Crystal	Space group	Method	Magnetic moment per atom [μB/atom]	observed
MnS$_4$SnTl$_2$	I$\bar{4}$2m	r²SCANh	0.00	-
MnFe3	Pm-3m	r²SCAN+SOC	3.04	-
NiCo	Pm-3m	HISS	1.35	Co0.5Ni0.5 (alloy, Fm-3m): saturation moment per atom 1.14 μB
ErAl2	P6/mmm	HSE06	1.01	ErAl2 (C15, Fd-3m): saturation moment per atom 2.53 μB
DyO$_4$W	Cmmm	PBEsol	0.67	-
Co$_3$Ni$_2$	R$\bar{3}$m	LDA	1.21	Co0.6Ni0.4 (alloy, Fm-3m): saturation moment per atom 1.33 μB
CNNbV	P$\bar{6}$m2	LAK	0.26	-
Sm2ZnAl	P4/mmm	PBEsol	2.99	-